crystal, symmetry, system, theory, remark, result
decomposition of *Ru(CH2CHCHCH2)(CO)3 to *Ru(CO)3 and *CH2CHCHCH2 on CO-modified Ru(0001) (CO coverage 7.5 nm⁻²), -, A = 1.59 nm², harmonic transition-state theory on RPBE//rev-vdW-DF2, "the saddle has no imaginary mode on a rigid slab; may be too fast, as any rise to the separated fragments isn't counted", "log10 of the reactive sticking coefficient at 300 °C, neglecting site blocking by the layer -29.9"
clean Mo(110), -, "band of the in-plane vibration of H bonded to three Mo (mixed with the up-and-down vibration of H bonded to three Mo; the higher in wavenumber of 2 such; one mode per cell) at the reacting site after the step H2O → OH* + H* (H2O dissociates at a bond to H), simulation cell of 1.1 nm²", r2SCAN+rVV10, such values missed their lab check in r2SCAN+rVV10; the product may have lower forms, harmonic vibrational wavenumber ν̃ 809 cm^-1; harmonic frequency ω of the deuterated analog (D for H) 573 cm^-1
"Rh/TiN/Rh trilayer of fcc Rh(111) and N-terminated rock-salt TiN(111), 3 atomic planes thick", -, "bottom/middle/top, surface cell ratio 9:7:9, ε_max = 1.2%, in-plane rotation of close-packed rows between adjacent crystals 19° (lower interface), 19° (upper interface), leads co-oriented", r²SCAN, this method missed its lab check; an idealized interface; it has moments that may be an artifact, interfacial work of adhesion between TiN and the underlying Rh 2.73 J m⁻²
Zn_5 on clean Si(100)-p(2×2) with buckled dimers, -, "most stable cluster geometry obtained, surface reaction not included", GGA-PBEsol, the same calculation in r2SCAN+rVV10 missed its lab check, "binding energy per atom relative to isolated adatoms (positive = bound) 0.20 eV; reaction energy for cluster(N) → cluster(N−1) + isolated adatom, all adsorbed 0.55 eV; formation energy per atom with respect to bulk metal 0.00 eV; mean adsorption energy per atom relative to free atoms (positive = exothermic) 1.58 eV; energy to split into supported clusters of 3 and 2 atoms 0.62 eV"
F diffusion along the coincidence interface of Rh(111) with bcc Ta(110), -, "CSL-type match of 6:5 surface cells, in-plane rotation 19.5°, Ta strain -0.4% and -2.4%", RPBE, "the same calculation in r2SCAN missed its lab check; an idealized interface; metastable, as the host can rebuild around the defect; may depend on the cell's width", Em of the substitutional F–Rh vacancy pair along [-101] 1.20 eV
H_O (one H on an O site) in amorphous In-Ga-Mg oxide with In:Ga:Mg = 1:1:1, -, "defect charge -1, H bridging Mg and In at 1.88 and 1.95 Å respectively, H to nearest O 2.38 Å", r²SCAN, a learned potential made the glass; this method's wavenumbers just missed their lab check, top harmonic frequency among the H vibrations 1482 cm^-1; Bader charge on H -0.65 e
reaction Cu(hfac)(vtms)(g) + 7 (CH3)2NNH2(g) → Cu(s) + vtms(g) + 7 CH3NCH2(g) + 3 HCN(g) + 2 CO(g) + 13/2 H2(g) + 2 N2(g) + 6 HF(g), -, "hfac: hexafluoroacetylacetonate, vtms: vinyltrimethylsilane, SiC5H12", r2SCAN+rVV10//rev-vdW-DF2, "this method missed its lab check, putting depositions too far uphill", "reaction energy from total electronic energies 8.49 eV; ΔrG at 200 °C, pi = 1 bar for every gas -8.22 eV; ΔrG at 300 °C, pi = 1 bar for every gas -11.14 eV; ΔrG at 400 °C, pi = 1 bar for every gas -14.08 eV"
bare Al(111), -, "ordered monolayer of the thiol C7H8S (R-SH → RS* + ½ H2, R = benzyl), 4.15 molecules per nm², 2 per cell", rev-vdW-DF2, -, "average number of bonds formed with the substrate 2 per molecule; avg. bond length, adsorbate S to substrate Al 2.44 Å"
reaction CH* → C* + H* on Al-terminated γ-TiAl(110) precovered with 15.3 Al per nm², -, A = 1.37 nm², RPBE//rev-vdW-DF2, not checked against measurements, reaction energy with each species adsorbed separately -0.10 eV
NH2O⁻-induced splitting of Si(GeH3)2(OH)-GeH3 (SiGe model cluster) at its Si–Ge bond under aqueous conditions, -, "with 3 extra explicit water molecules and 1 M etchant, via an associative route", LC-ωPBE-D3(BJ)/SMD//B3LYP-D4, this method missed its lab check; the change with temperature is unreliable; ωB97M-V's barriers for Ge and SiGe are far above those from measured etch rates, common logarithm of the transition-state theory (TST) rate per bond per second in 1 molar etchant at 80 °C 6.1
wurtzite GaN, P63mc, "As on N's site next to a vacancy of N, net spin 0 μB at charge +3 and 1 μB at charge +2, in a metastable form at charge +2", r²SCAN, one charge is never the lowest (negative U); one charge would lose its carrier to a band, ΔQ in the one-dimensional configuration coordinate diagram (+3/+2) 4.21 amu^½ Å; largest atomic displacement between the +3 and +2 charge states 0.29 Å
cubic SrTiO3 (Pm-3m) with F at 4.17% of the O positions and a dopant density of 2.1 × 10²¹ /cm³, -, "neutral dopants in a periodic supercell, undoped r2SCAN lattice parameters, without SOC", LAK on r2SCAN geometries, not checked against measurements; forms that distort the whole host were lower, Fermi level relative to the conduction band minimum of the undoped host at the same electron concentration with a jellium background 0.221 eV